SnCd2S2Se [P3m1, no. 156], neutral S-on-Sn antisite, 24-site supercell | HSE06 | calculated widest gap near the Fermi level: 0.729 eV | calculated gap between filled and empty levels: 0.729 eV
Al3Ga5Te3Se5 [P3m1, no. 156] | r2SCAN+rVV10 | calculated widest gap near the Fermi level: 0.821 eV | calculated gap between filled and empty levels: 0.821 eV
In2CdO4 [I41/amd, no. 141], Hf replacing Cd, 1/4 substitution | HSE06 | calculated widest gap near the Fermi level: 2.019 eV | calculated gap between filled and empty levels: 0.000 eV
orthorhombic CaGeO3 perovskite, Ga replacing Ge, 1/8 substitution | HSE06 | calculated widest gap near the Fermi level: 4.092 eV